Computed values

Formula; Case; Theory; Remark; Result
a-Si3N4 with 4.3 NH2/nm² and 4.3 NH/nm²; "surface N atom (bonded to 2 H and 2 Si; donating an H bond to Br; 1.0 Å below the adsorbate-free surface's top heavy atom) beside reacted HBr (split into Br (with no bond to the surface) and H (on N)), adsorbed at a surface density of 0.86 × 10¹⁴ per cm²"; r2SCAN+rVV10; "one small patch, and a learned potential made the glass; the surface is metastable, as it has a lower form; other products may be lower"; "shortest bond length N-H 1.02 Å; longest bond length N-H 1.05 Å; bond length N-Si 1.86 Å; hydrogen-bond length from H to its acceptor (donated to Br) 2.27 Å"
AlN(0001) with 0.75 ML NH2 and 0.25 ML NH3 together capping every top Al atom; "surface N atom (bonded to 3 H and Al; donating an H bond to Br, donating 2 H bonds to N; 0.1 Å below the adsorbate-free surface's top heavy atom) beside reacted HBr (split into Br (with no bond to the surface) and H (on N)), adsorbed at a surface density of 1.00 × 10¹⁴ per cm²"; r2SCAN+rVV10; "the slab has an unscreened polarization field; other products may be lower"; "shortest bond length N-H 1.02 Å; longest bond length N-H 1.05 Å; bond length N-Al 1.92 Å; shortest hydrogen-bond length from H to its acceptor (donated to N) 1.80 Å; hydrogen-bond length from H to its acceptor (donated to Br) 2.17 Å"